Compound, Space group, Method, Remark, Result
K1 Ni1 P1 S4, P4_2/mnm, r²SCAN+rVV10, -, band-gap shift per unit pressure -26.2 meV/GPa; computed hydrostatic deformation potential of the gap (dE_g/dlnV) 0.50 eV; computed V(∂E_g^dir/∂V) 0.62 eV; modulus of hydrostatic compression 18.9 GPa
Ba2 In1 S5 Sb1, Cmc2_1, r²SCAN+rVV10, -, band-gap shift per unit pressure -12.8 meV/GPa; computed hydrostatic deformation potential of the gap (dE_g/dlnV) 0.59 eV; computed V(∂E_g^dir/∂V) -0.34 eV; modulus of hydrostatic compression 46.5 GPa
Co1 Cs1 Ho1 Se3, Cmcm, r²SCAN+rVV10, 4f levels left out; 4f moments left out, band-gap shift per unit pressure -36.2 meV/GPa; computed hydrostatic deformation potential of the gap (dE_g/dlnV) 1.05 eV; computed V(∂E_g^dir/∂V) 1.05 eV; d ln μ/d ln V of the magnetic moment μ 0.14; modulus of hydrostatic compression 28.9 GPa
La2 Mg1 Mo1 O6, P2_1/c, r²SCAN+U, -, band-gap shift per unit pressure -1.1 meV/GPa; computed hydrostatic deformation potential of the gap (dE_g/dlnV) 0.18 eV; computed V(∂E_g^dir/∂V) 0.05 eV; d ln μ/d ln V of the magnetic moment μ 0.18; modulus of hydrostatic compression 155 GPa
Cs2 Ga1 O3 Rb1, C2/m, DFT-r2SCAN, -, band-gap shift per unit pressure 149 meV/GPa; computed hydrostatic deformation potential of the gap (dE_g/dlnV) -5.01 eV; computed V(∂E_g^dir/∂V) -5.01 eV; modulus of hydrostatic compression 33.5 GPa
CaB2O(OH)6·2H2O, P-1, r²SCAN+rVV10, -, band-gap shift per unit pressure 103 meV/GPa; computed hydrostatic deformation potential of the gap (dE_g/dlnV) -5.14 eV; computed V(∂E_g^dir/∂V) -5.29 eV; modulus of hydrostatic compression 50.0 GPa
Ca1 Cr1 Cu1 Te3, P2_1/m, r²SCAN+rVV10, -, band-gap shift per unit pressure 43.2 meV/GPa; computed hydrostatic deformation potential of the gap (dE_g/dlnV) -1.96 eV; computed V(∂E_g^dir/∂V) 0.18 eV; d ln μ/d ln V of the magnetic moment μ 0.47; modulus of hydrostatic compression 45.4 GPa
Fe1 Nd1 O3, Pnma, r²SCAN+U, 4f levels left out; 4f moments left out, band-gap shift per unit pressure 0.3 meV/GPa; computed hydrostatic deformation potential of the gap (dE_g/dlnV) -0.05 eV; computed V(∂E_g^dir/∂V) -0.05 eV; d ln μ/d ln V of the magnetic moment μ 0.12; modulus of hydrostatic compression 184 GPa
Cu3 La7 O16 Sr1 Zn1, P1, DFT-r2SCAN, -, band-gap shift per unit pressure -3.4 meV/GPa; computed hydrostatic deformation potential of the gap (dE_g/dlnV) 0.44 eV; modulus of hydrostatic compression 131 GPa
Ca2 Mn1 O6 Ti1, I4/m, r²SCAN+U, -, band-gap shift per unit pressure 32.5 meV/GPa; computed hydrostatic deformation potential of the gap (dE_g/dlnV) -6.28 eV; computed V(∂E_g^dir/∂V) -6.28 eV; d ln μ/d ln V of the magnetic moment μ 0.41; modulus of hydrostatic compression 193 GPa
Ca4Al6O12S, I-43m, DFT-r2SCAN, -, band-gap shift per unit pressure 63.9 meV/GPa; computed hydrostatic deformation potential of the gap (dE_g/dlnV) -6.11 eV; computed V(∂E_g^dir/∂V) -6.11 eV; modulus of hydrostatic compression 95.6 GPa
Ru1 Se1 Te1, P2_1/c, DFT-r2SCAN, -, band-gap shift per unit pressure 12.6 meV/GPa; computed hydrostatic deformation potential of the gap (dE_g/dlnV) -1.58 eV; computed V(∂E_g^dir/∂V) -2.37 eV; modulus of hydrostatic compression 126 GPa